First-principles data

- amorphous Si13Se68S19: r2SCAN+rVV10 (remark: a learned potential made the glass) volumetric mass density 3.468 g/cm^3, Young's modulus (Y) 11.231 GPa, average atomic coordination 2.267, average bond distance 2.277 Å, ΔEf -0.132 eV/atom
- amorphous B₀.₅₁H₀.₂₈N₀.₂₁ (ρ = 2.017 g/cm³): r2SCAN+rVV10 (remark: a learned potential made the glass; this method failed its lab check; its conductivities tend to be low) κAF at 100 K 0.367 W/m-K, κAF at 150 K 0.590 W/m-K, κAF at 200 K 0.793 W/m-K, κAF at 250 K 0.967 W/m-K, κAF at 400 K 1.32 W/m-K, κAF at 500 K 1.47 W/m-K